Simulation summary

Q: What does MACE-MPA-0 (machine-learned potential) give for In3GaP4 (010) (Cm) (6.1 Å thick)?
A: The surface energy per unit area is 0.58 J m-2.

Q: What does GGA-PBEsol give for ZrTiSi4 (110) (F222) (4.2 Å thick)?
A: The surface energy per unit area is 2.01 J m-2.